First-principles data

1. MgSe₂O₅ (010) surface (Pbcn), terminated by Mg over 3 O, 2 Se, 2 O, 2 O, 2 Se, 3 O, Mg and Mg: r2SCAN energy of filled surface states above the top of the valence band 0.21 eV, average surface stress (fxx + fyy)/2 (positive in tension) 0.2 N/m
2. BaN₃Cl (011) surface (P2₁/m), terminated by 3 N over Cl: r2SCAN energy of filled surface states above the top of the valence band 0.52 eV, average surface stress (fxx + fyy)/2 (positive in tension) 0.5 N/m